First-principles data

Calculations on the reaction MoOF4 → MoOF3* + F* at a full inhibitor layer of aniline (bound by aniline → C6H6N* + ½ H2; 2.6 per nm²) on clean molybdenum (110) surface (1.54 nm² periodic slab, gas held at 10 Pa) with transition-state theory on rev-vdW-DF2//r²SCAN+rVV10 (remark: not checked against measurements; each molecule is taken to wait as the bound ion; its electronic state is in doubt; the adsorbed precursor is ionized, so this holds only at about one per cell; the inhibitors move aside, over an unknown barrier; the product can fall back, so it assumes a further step that takes 1 s; the top may be a constrained point on the way into the layer; with estimated vibrations) yield a log10 of the net turnover frequency in s⁻¹ at 250 °C, neglecting competing reactions of -4.6, a log10 of the net turnover frequency in s⁻¹ at 400 °C, neglecting competing reactions of -5.8 and a log10 of the net turnover frequency in s⁻¹ at 550 °C, neglecting competing reactions of -7.1.

Calculations on the reaction O-H* + MoO2Cl2 → O-MoO2Cl* + HCl at a full inhibitor layer of butyltrihydroxysilane (bound by Si(nBu)(OH)3 + OH* → SiC4H11O3* + H2O; 3.6 per nm²) on amorphous Al2O3 with 7.2 OH/nm² (1.11 nm² periodic slab, gas held at 10 Pa) with transition-state theory on r²SCAN+rVV10 (remark: not checked against measurements; from a constrained structure, not a true saddle; one patch of a glass that a learned potential made; the separated products may be too high; the slab has a lower form; with estimated vibrations) yield a log10 of the net turnover frequency in s⁻¹ at 250 °C, neglecting competing reactions of -2.8, a log10 of the net turnover frequency in s⁻¹ at 400 °C, neglecting competing reactions of -2.2 and a log10 of the net turnover frequency in s⁻¹ at 550 °C, neglecting competing reactions of -1.8.

With transition-state theory on optB88-vdW//r²SCAN+rVV10, we obtain for the reaction O-H* + MoOCl4 → O-MoCl4(OH)* on SiOCH, modeled as methylated amorphous SiO2 with 2.8 Si-CH3 and 1.4 OH per nm² (1.45 nm² periodic slab, gas held at 10 Pa) (remark: r2SCAN+rVV10 missed its lab check on sticking probabilities; one patch of a glass that a learned potential made; the product can fall back, so it assumes a further step that takes 1 s; the slab may have a lower form; with estimated vibrations) a log10 of the net turnover frequency in s⁻¹ at 150 °C, neglecting competing reactions of -12.2, a log10 of the net turnover frequency in s⁻¹ at 250 °C, neglecting competing reactions of -12.5, a log10 of the net turnover frequency in s⁻¹ at 350 °C, neglecting competing reactions of -12.8 and a log10 of the net turnover frequency in s⁻¹ at 450 °C, neglecting competing reactions of -12.9.

With transition-state theory on HSE06-D3(BJ)//r²SCAN+rVV10, we obtain for the reaction N-H* + Si2Cl6 → N-Si(SiCl3)Cl2* + HCl on a-Si3N4 with an areal density of 4.3 per nm² for NH2 and 4.3 per nm² for NH (1.16 nm² periodic slab, gas held at 10 Pa) (remark: r2SCAN+rVV10 missed its lab check on sticking probabilities; includes a surface proton's move; its edge-sharing tetrahedra may be unusually reactive; one patch of a glass that a learned potential made; the adsorbed by-product has given its proton to another atom; the slab has a lower form) a log10 of the net turnover frequency in s⁻¹ at 150 °C, neglecting competing reactions of 4.1, a log10 of the net turnover frequency in s⁻¹ at 250 °C, neglecting competing reactions of 4.1, a log10 of the net turnover frequency in s⁻¹ at 350 °C, neglecting competing reactions of 3.6 and a log10 of the net turnover frequency in s⁻¹ at 450 °C, neglecting competing reactions of 2.8.

Calculations on the reaction HfCl4 → HfCl3* + Cl* at a full inhibitor layer of benzenethiol (bound by PhSH → C6H5* + S* + ½ H2; 1.9 per nm²) on clean ruthenium (0001) surface (1.57 nm² periodic slab, gas held at 10 Pa) with transition-state theory on r²SCAN+rVV10 (remark: not checked against measurements; a higher saddle may lie on the way; from a constrained structure, not a true saddle; the inhibitors move aside, over an unknown barrier; the product can fall back, so it assumes a further step that takes 1 s; with estimated vibrations) yield a log10 of the net turnover frequency in s⁻¹ at 150 °C, neglecting competing reactions of -5.3, a log10 of the net turnover frequency in s⁻¹ at 250 °C, neglecting competing reactions of -6.8 and a log10 of the net turnover frequency in s⁻¹ at 350 °C, neglecting competing reactions of -7.8.

Calculations on the reaction Mo(NtBu)2(NMe2)2 → Mo(NtBu)2(NMe2)* + NMe2* (Mo(NtBu)2(NMe2)2 = bis(tert-butylimido)bis(dimethylamido)molybdenum) at a full inhibitor layer of aniline (bound by aniline → C6H6N* + ½ H2; 2.0 per nm²) on clean tungsten (110) surface (1.48 nm² periodic slab, gas held at 10 Pa) with transition-state theory on optB88-vdW//r²SCAN+rVV10 (remark: not checked against measurements; an unconfirmed saddle; the product can fall back, so it assumes a further step that takes 1 s; with estimated vibrations) yield a log10 of the net turnover frequency in s⁻¹ at 150 °C, neglecting competing reactions of -16.7, a log10 of the net turnover frequency in s⁻¹ at 250 °C, neglecting competing reactions of -17.3 and a log10 of the net turnover frequency in s⁻¹ at 350 °C, neglecting competing reactions of -17.6.

With transition-state theory on rev-vdW-DF2//r²SCAN+rVV10, we obtain for the reaction O-H* + Hf(NMe2)4 → O-Hf(NMe2)3* + HNMe2 (Hf(NMe2)4 = tetrakis(dimethylamido)hafnium) at a full inhibitor layer of butylamine (bound by BuNH2 + OH* → C4H10N* + H2O; 4.2 per nm²), less one molecule per cell, on amorphous HfO2 with 6.7 OH per nm² (1.19 nm² cell, gas at 10 Pa) (remark: not checked against measurements; from a constrained structure, not a true saddle; one patch of a glass that a learned potential made; the separated products may be too high; the top may be a constrained point on the way into the layer; with estimated vibrations) a log10 of the net turnover frequency in s⁻¹ at 150 °C, neglecting competing reactions of -7.9, a log10 of the net turnover frequency in s⁻¹ at 250 °C, neglecting competing reactions of -7.8 and a log10 of the net turnover frequency in s⁻¹ at 350 °C, neglecting competing reactions of -7.8.

With transition-state theory on optB88-vdW//r²SCAN+rVV10, we obtain for the reaction RuCpEt(CO)2 → Ru(C5H5)Et(CO)* + CO* (RuCpEt(CO)2 = dicarbonyl(cyclopentadienyl)(ethyl)ruthenium) on bare C54-TiSi2(001) (1.57 nm² cell, gas at 10 Pa) (remark: r2SCAN+rVV10 missed its lab check on sticking probabilities; a higher saddle may lie on the way; includes a rearrangement of the surface; other bonds change too; the adsorbed molecule has a nearly broken bond; the product can fall back, so it assumes a further step that takes 1 s; the slab has a lower form) a log10 of the net turnover frequency in s⁻¹ at 150 °C, neglecting competing reactions of 0.2, a log10 of the net turnover frequency in s⁻¹ at 250 °C, neglecting competing reactions of 0.1, a log10 of the net turnover frequency in s⁻¹ at 350 °C, neglecting competing reactions of 0.1 and a log10 of the net turnover frequency in s⁻¹ at 450 °C, neglecting competing reactions of -1.0.

Calculations on the reaction N-H* + Ru(C6H6)(chd) → N-Ru(chd)(C6H6·H)* (Ru(C6H6)(chd) = (benzene)(1,3-cyclohexadiene)ruthenium) on AlN(0001), with NH2 on three in four of the top Al atoms and NH3 on the rest (1.00 nm² cell, gas at 10 Pa) with transition-state theory on optB88-vdW//r²SCAN+rVV10 (remark: r2SCAN+rVV10 missed its lab check on sticking probabilities; a higher saddle may lie on the way; a lower path may exist; the polar slab has an unscreened field; the product can fall back, so it assumes a further step that takes 1 s; with estimated vibrations) yield a log10 of the net turnover frequency in s⁻¹ at 150 °C, neglecting competing reactions of -36.8, a log10 of the net turnover frequency in s⁻¹ at 250 °C, neglecting competing reactions of -32.7, a log10 of the net turnover frequency in s⁻¹ at 350 °C, neglecting competing reactions of -29.9 and a log10 of the net turnover frequency in s⁻¹ at 450 °C, neglecting competing reactions of -27.8.

Calculations on the reaction O-H* + MoCl5 → O-MoCl4* + HCl at a full inhibitor layer of (dimethylamino)trimethylsilane (bound by SiMe3(NMe2) + H* → SiC3H9* + C2H7N; 2.7 per nm²) on a-WO3 with 4.1 OH/nm² (W native oxide model) (1.46 nm² periodic slab, gas held at 10 Pa) with transition-state theory on optB88-vdW//r²SCAN+rVV10 (remark: not checked against measurements; a product has no bond to the surface, and might desorb; a surface atom is drawn up, over an unknown barrier; from a constrained structure, not a true saddle; its electronic state is in doubt; may be too low, as electrons probably enter the slab's coarsely sampled conduction band; one patch of a glass that a learned potential made; the true top may be higher; with estimated vibrations) yield a log10 of the net turnover frequency in s⁻¹ at 250 °C, neglecting competing reactions of -18.0, a log10 of the net turnover frequency in s⁻¹ at 400 °C, neglecting competing reactions of -14.0 and a log10 of the net turnover frequency in s⁻¹ at 550 °C, neglecting competing reactions of -11.5.

Calculations on the reaction [C4H10O3Si]H* + MoO2Cl2 → [C4H10O3Si]MoOCl2(OH)* at a full inhibitor layer of butyltrihydroxysilane (bound by Si(nBu)(OH)3 → SiC4H11O3* + ½ H2; 5.6 per nm²), less one molecule per cell, on bare TiN(100) (1.78 nm² cell, gas at 10 Pa) with transition-state theory on rev-vdW-DF2//r²SCAN+rVV10 (remark: not checked against measurements; from a constrained structure, not a true saddle; the product can fall back, so it assumes a further step that takes 1 s; the rate leaves out the wait in a deeper state, so may be far too fast; the top may be a constrained point on the way into the layer; with estimated vibrations) yield a log10 of the net turnover frequency in s⁻¹ at 250 °C, neglecting competing reactions of -4.1, a log10 of the net turnover frequency in s⁻¹ at 400 °C, neglecting competing reactions of -6.3 and a log10 of the net turnover frequency in s⁻¹ at 550 °C, neglecting competing reactions of -7.7.

Calculations on the reaction O-H* + Ru(dmbd)(CO)3 → O-Ru(CO)3(dmbd·H)* (Ru(dmbd)(CO)3 = tricarbonyl(2,3-dimethylbutadiene)ruthenium) on amorphous Ta2O5 with 4.7 OH/nm² (1.27 nm² periodic slab, gas held at 10 Pa) with transition-state theory on r²SCAN+rVV10 (remark: this method missed its lab check on sticking probabilities; a lower path may exist; one patch of a glass that a learned potential made; the product can fall back, so it assumes a further step that takes 1 s; the slab has a lower form) yield a log10 of the net turnover frequency in s⁻¹ at 150 °C, neglecting competing reactions of -2.0, a log10 of the net turnover frequency in s⁻¹ at 250 °C, neglecting competing reactions of -4.5, a log10 of the net turnover frequency in s⁻¹ at 350 °C, neglecting competing reactions of -6.2 and a log10 of the net turnover frequency in s⁻¹ at 450 °C, neglecting competing reactions of -7.5.